Simulation summary

compound  space group  system  functional  remark  result
Ga2Pt2Ca  -  (100) film, ≈8-Å-thick layer with the outermost Ca substituted by Eu, indices in the ordered crystal's lattice basis  r2SCAN  -  DOS near E_F (about ±0.2 eV) 0.576 states/eV per atom; DOS spin polarization near E_F 25.94 %; largest single-site spin moment (m_max) 6.530 μB
Sc5In4Ga  P4/mmm  (110) surface, 9.0 Å film  HSE06  -  DOS near E_F (about ±0.2 eV) 0.480 states/eV per atom
HfTi2Ga2  P4/mbm  (100) surface, 14.4 Å film  r²SCAN+SOC  -  DOS near E_F (about ±0.2 eV) 1.066 states/eV per atom
PtRhFeMg (110) surface  F-43m  6.4 Å thick layer  PBEsol  -  DOS near E_F (about ±0.2 eV) 0.661 states/eV per atom; DOS spin polarization near E_F -38.32 %; largest single-site spin moment (m_max) 3.208 μB
BiU2N2 (101) surface  I4/mmm  3.7 Å thick layer  PBEsol  -  DOS near E_F (about ±0.2 eV) 2.369 states/eV per atom; DOS spin polarization near E_F 95.38 %; largest single-site spin moment (m_max) 1.203 μB
Ni6Pt2Fe (100) surface  C2/m  7.7 Å thick layer  r2SCAN  -  DOS near E_F (about ±0.2 eV) 0.910 states/eV per atom; DOS spin polarization near E_F -67.95 %; largest single-site spin moment (m_max) 3.193 μB
AgPd3Ti2 (110) surface  P4/mmm  8.0 Å thick layer  HSE06  -  DOS near E_F (about ±0.2 eV) 0.831 states/eV per atom
PtCaAs (11-20) surface  P-6m2  4.2 Å thick layer  HSE06  -  DOS near E_F (about ±0.2 eV) 0.364 states/eV per atom
Ce2Ru2Al  -  (010) film, about 10 Å thick, with La for the outermost Ce  HSE06  -  DOS near E_F (about ±0.2 eV) 0.547 states/eV per atom
Mo6W (101) surface  I4/mmm  9.3 Å thick layer  optB88-vdW  -  DOS near E_F (about ±0.2 eV) 0.747 states/eV per atom
Zr2Sb (100) surface  I4/mmm  4.1 Å thick layer  r²SCAN+SOC  -  DOS near E_F (about ±0.2 eV) 1.275 states/eV per atom
Hf5MgN6 (010) surface  C2/m  4.7 Å thick layer  BEEF-vdW  -  DOS near E_F (about ±0.2 eV) 0.691 states/eV per atom
SnCuZr  P-6m2  -  HSE06  -  DOS near E_F (about ±0.2 eV) 0.357 states/eV per atom
silver nickelate  C2/m  -  r2SCAN  doubtful: a missing or small moment may come from starting with too little spin, or none  DOS near E_F (about ±0.2 eV) 0.224 states/eV per atom
ScZrSi  P4/nmm  (100) surface, 8.0 Å film  PBEsol  -  DOS near E_F (about ±0.2 eV) 1.001 states/eV per atom
TaNi  P4/nmm  (001) surface, 5.8 Å film  r²SCAN+rVV10  -  DOS near E_F (about ±0.2 eV) 1.459 states/eV per atom
Al2FeSc (110) surface  P4/mmm  4.1 Å thick layer  r²SCAN+rVV10  -  DOS near E_F (about ±0.2 eV) 0.657 states/eV per atom; largest single-site spin moment (m_max) 2.574 μB
NiPdCo (100) surface  C2/m  15.9 Å thick layer  r²SCAN+rVV10  -  DOS near E_F (about ±0.2 eV) 0.844 states/eV per atom; DOS spin polarization near E_F -68.92 %; largest single-site spin moment (m_max) 2.144 μB
ordered ZrIn0.5Al0.5  I-4m2  -  HSE12s  -  DOS near E_F (about ±0.2 eV) 0.344 states/eV per atom; mean Fermi speed 3.960 10⁵ m/s
Ta2NbP3  -  (10-10) film, about 10 Å thick ({11-20} on the underlying hexagonal axes), with Ti for the outermost Ta  mBEEF  -  DOS near E_F (about ±0.2 eV) 0.624 states/eV per atom
Pd4Si  -  (101) film, ~9 Å thick  HSEsol  -  DOS near E_F (about ±0.2 eV) 0.294 states/eV per atom
TaCaN2 (10-10) surface  R-3m  4.5 Å thick layer  PBEsol  -  DOS near E_F (about ±0.2 eV) 0.381 states/eV per atom
MoZr3C2N2  Cm  -  r²SCAN+SOC  -  DOS near E_F (about ±0.2 eV) 0.391 states/eV per atom
GaZnAg2Sc4 (11-20) surface  R-3m  4.7 Å thick layer  HISS  -  DOS near E_F (about ±0.2 eV) 0.631 states/eV per atom